Simulation summary

[vdW-DF-cx] Zr4RhFe in No. 97: density of states within about 0.2 eV of the Fermi level = 1.009 states/eV per atom
[r²SCAN+rVV10] NbTiN in No. 129, keeping the NbCrN lattice: density of states within about 0.2 eV of the Fermi level = 0.717 states/eV per atom